Simulation summary

ZrTiSi (I4/mmm) / r2SCAN+SOC / calculated band gap: 0.00 eV
TiCuSn₄ (#124) / PBEsol / density of states within about 0.4 eV of the Fermi level: 0.625 states/eV per atom / shear modulus (Hill average): 31.07 GPa / Young's modulus (Hill average): 83.01 GPa / elastic constant C11: 137.9 GPa / elastic constant C12: 60.30 GPa / elastic constant C13: 55.77 GPa